germanium-silicon bond oxidation by an aqueous etchant of H2O2 plus NH3 in the Ge(SiH3)3-SiH3 cluster used to model SiGe, stepwise oxidation mechanism, with 3 additional explicit waters, etchant as a preformed complex at 1 M / ωB97M-V/SMD//B3LYP-D4 (remark: this method missed its lab check) / electronic energy of the post-reaction complex with respect to the separated reactants -441.1 kJ/mol
elementary step HCHO* → CH2* + O* on PF3-covered Ir(111) with 2.9 preadsorbed PF3 per nm², A = 1.03 nm² / harmonic transition-state theory on r²SCAN+rVV10//rev-vdW-DF2 (remark: the same calculation in rev-vdW-DF2 missed its lab check on clean surfaces' barriers) / log10 of the forward rate coefficient in s⁻¹ at 200 °C 2.4 / log10 of the forward rate coefficient in s⁻¹ at 300 °C 4.3 / log10 of the forward rate coefficient in s⁻¹ at 400 °C 5.7
6-layer stack of BN in Ab Ca Bc Ca Ab Bc stacking, site letters run upward through the stack, cations lowercase and anions uppercase / HSE06 on r²SCAN+rVV10 geometries (remark: not checked against measurements) / share of the CBM partial charge density in layer 5 from the bottom 37 % / share of the CBM partial charge density in layer 6 from the bottom 26 %
O vacancy with 2 added H atoms near the monoclinic HfO2(001)/amorphous SiO2 interface, 2.0 Å deep in a-SiO2, measured from interface 1 / r2SCAN (remark: one site in one model; the passivant doesn't stay bonded at the defect; not checked against measurements) / binding energy (positive if bound) relative to 2 free H atoms (Fermi level at the VBM of monoclinic HfO2) 8.18 eV
hydroxylated hexagonal La2O3(0001) (10.0 OH/nm²), surface O atom (bonded to H and 2 La, and to Si of the adsorbate; donating an H bond to O; 0.2 Å above the adsorbate-free surface's top heavy atom) beside the adsorbed product of the step O-H* + Si2Cl6 → O-Si(SiCl3)Cl2* + HCl (SiCl3 = trichlorosilyl), areal coverage of 0.83 per square nanometer / HSE06 ΔSCF on r²SCAN+rVV10 geometries (remark: its lab check passed, but had no case like this; one of several forms of this termination; the surface is metastable, as it has a lower form; the product may have lower forms; a little less sure, as it converged slowly) / O 1s binding energy (referenced to the vacuum level of the adsorbate-free surface, calibrated to one measured line) 535.32 eV
beta-Ga2O3 (space group C2/m), Al on Ga's site, tetrahedral Ga site, neutral / PBEsol (partly with r²SCAN force constants) + T-matrix (remark: not checked against measurements) / lowest resonance frequency in phonon scattering from the phase shifts, including broad resonances 5.1 THz
Ga-N bond breaking by H2O in the water-solvated GaCl2(H2O)-NHGa(OH)2(H2O) cluster model of GaN, hydrolytic cleavage in neat water with 3 additional explicit waters / r²SCAN-D4/SMD//B3LYP-D4 (remark: this method missed its lab check; the change with temperature is unreliable; the metal has fewer neighbors than in many solids, so may react far more easily than its film; the metal may hold too few waters; ωB97M-V's barriers on metals are below measured ones; forms with a further bridge, which can be much lower, were left out) / base-10 logarithm of the per-bond Eyring rate (s⁻¹) in neat water at 80 °C 5.2 / base-10 logarithm of the per-bond Eyring rate (s⁻¹) in neat water at 160 °C 5.0
gaseous Hf(NCO)4, name: tetrakis(isocyanato)hafnium / binary-encounter-Bethe (BEB) theory on G0W0 levels//ωB97X-D3(BJ) (remark: not checked against measurements) / k_ion (Maxwellian electrons, kBT = 2 eV) 2.4e-16 m³/s / k_ion (Maxwellian electrons, kBT = 3 eV) 2.5e-15 m³/s / k_ion (Maxwellian electrons, kBT = 5 eV) 2e-14 m³/s / k_ion (Maxwellian electrons, kBT = 10 eV) 1.2e-13 m³/s
amorphous As2Se3, one NH3 molecule, at one cell's bottleneck, centred 1.48 Å from the nearest atom of the undisturbed glass, closest contact H to Se 2.31 Å, at the transition state / r²SCAN+rVV10 (remark: a learned potential made the glass; one of the path's saddles is unconfirmed, so the barrier may be too low; a lower path may be missing) / highest harmonic frequency of the guest (host atoms fixed) 3550 cm⁻¹ / harmonic wavenumber ν̃ of the 2nd highest guest mode in a rigid glass matrix 3490 cm⁻¹ / 3rd highest harmonic frequency from the guest-only partial Hessian 3370 cm⁻¹ / rigid-host harmonic frequency ω of guest mode 4 (in descending order of frequency) 1620 cm⁻¹ / rigid-host harmonic frequency ω of guest mode 5 (in descending order of frequency) 1590 cm⁻¹ / rigid-host harmonic frequency ω of guest mode 6 (in descending order of frequency) 1030 cm⁻¹
bare Ag(111), ordered monolayer of the thiol C12H23F3S (R-SH → RS* + ½ H2, R = 12,12,12-trifluorododecyl), 3.97 molecules per nm², 2 per cell / rev-vdW-DF2 (remark: without the metal adatoms that real thiolates bind) / number of gauche defects in the tails 0 per cell / mean number of surface anchoring bonds 2.5 per molecule / mean bond length between adsorbate S and surface Ag 2.57 Å
bare (0001)-oriented β-Si3N4 surface, O atom (bonded to C, and to Si of the surface; accepting an H bond from O) of intact adsorbed hexafluoroacetylacetone (enol), areal coverage of 0.67 per square nanometer / PBEsol ΔSCF on r²SCAN+rVV10 geometries (remark: not checked against measurements; the surface is metastable, as it has a lower form; at best metastable, as a reacted form is lower) / shift in O 1s binding energy from O bonded to C in gaseous Hhfac -0.72 eV
a-InGaZnO (In:Ga:Zn = 1:1:4), Ga atom (bonded to 4 O; 3.81 Å from the defect) at an O vacancy (charge +2; the missing O was bonded to 1 Ga and 2 Zn; nearest metals Zn at 2.1 Å, Zn at 2.3 Å, Ga at 2.9 Å, Zn at 3.1 Å and Zn at 3.2 Å) / r2SCAN (remark: such values missed their lab check; a learned potential made the glass) / C_Q(⁷¹Ga) -13.0 MHz / η (EFG) 0.58
supported Sb_5 cluster on bare ZrN(100), no reaction with the surface / PBEsol (remark: the same calculation in r2SCAN+rVV10 missed its lab check; the flat form isn't level) / energy difference between heaped or upright and flat-lying structures (former minus latter) 0.39 eV
Si, Pt–Sn complex (Pt_{Si}–Sn_{Si}), charge -1, spin 1/2, about C1 symmetry, nucleus: Sn with 3 Si at 2.55 to 2.56 Å and 1 Pt at 2.56 Å, part of the defect, 2.56 Å from the atom with the most spin / r²SCAN on HSE06 geometries (remark: sensitive to the k-mesh; the isotropic part lacks core polarization) / ¹¹⁹Sn isotropic hyperfine parameter 106 MHz / anisotropic ¹¹⁹Sn hyperfine coupling constant b (A∥ = a + 2b) -1.85 MHz
monoclinic ZrO2 (space group P21/c), N on O's site next to Sr on Zr's site, charge +2, spin 1/2, on the O site with 3 Zr at a mean 2.09 Å, about C1 symmetry, nucleus: Zr with 7 O at 2.01 to 2.32 Å and 1 N at 2.63 Å, 2.63 Å from the atom with the most spin / HSE06 (remark: the isotropic part is numerically unsure by about 3 MHz; the isotropic part lacks core polarization) / smallest-magnitude principal value of the ⁹¹Zr hyperfine tensor -8.12 MHz / zirconium-91 principal hyperfine coupling (intermediate in magnitude) -9.36 MHz / ⁹¹Zr principal hyperfine coupling constant of largest magnitude -11.9 MHz
greenockite (CdS), Re incorporated on the Cd sublattice (Re_{Cd}) / r²SCAN+rVV10 / nearest-neighbour distance dNN of Re (neighbour: S), charge +3 2.25 Å / displacement of Re from the lattice site in charge state +3 0.02 Å / nearest-neighbour distance dNN of Re (neighbour: S), charge +2 2.27 Å / displacement of Re from the lattice site in charge state +2 0.01 Å / nearest-neighbour distance dNN of Re (neighbour: S), charge +1 2.30 Å / displacement of Re from the lattice site in charge state +1 0.03 Å